First-principles data

formula; theory; remark; pressure [GPa]
amorphous C48B26N26 at 3.254 g/cm³; r2SCAN+rVV10; "a learned potential made the glass; the glass is under strong stress"; 22.3
amorphous C57B35Si8 at 2.946 g/cm³; r2SCAN+rVV10; "a learned potential made the glass; the glass is under strong stress"; 14.3
a-SiC0.641N0.923 (density 3.017 g/cm³); r2SCAN+rVV10; a learned potential made the glass; 1.1
a-SiC0.262N0.277 (density 2.502 g/cm³); r2SCAN+rVV10; a learned potential made the glass; -5.0
a-Si0.877N0.123:H (27 at.% H, density 2.388 g/cm³); r2SCAN+rVV10; a learned potential made the glass; 6.1
glassy B-H-C-N (29 at.% H, 15 at.% C and 10 at.% N, balance B, density 2.484 g/cm³); r2SCAN+rVV10; "a learned potential made the glass; the glass is under strong stress"; 25.1
amorphous Si52N25C23 at 2.590 g/cm³; r2SCAN+rVV10; a learned potential made the glass; -9.3
amorphous Si44N32C24 at 2.489 g/cm³; r2SCAN+rVV10; a learned potential made the glass; -8.4
a-Si0.118C0.882:H (15 at.% H, density 2.399 g/cm³); r2SCAN+rVV10; a learned potential made the glass; 3.2
a-B0.932N0.068:H (27 at.% H, density 1.881 g/cm³); r2SCAN+rVV10; "a learned potential made the glass; the alloy has partly unmixed"; 2.5
amorphous C72Si28 at 2.176 g/cm³; r2SCAN+rVV10; a learned potential made the glass; -2.3
a-SiN0.471 (density 2.447 g/cm³); r2SCAN+rVV10; a learned potential made the glass; -4.1
a-B0.342C0.658:H (27 at.% H, density 2.007 g/cm³); r2SCAN+rVV10; a learned potential made the glass; 4.3
amorphous silicon (density 2.262 g/cm³); r2SCAN+rVV10; a learned potential made the glass; -0.8
amorphous C66H26Si8 at 2.274 g/cm³; r2SCAN+rVV10; a learned potential made the glass; 8.0
a-Si0.66N0.34:H (6 at.% H, density 2.383 g/cm³); r2SCAN+rVV10; a learned potential made the glass; -3.2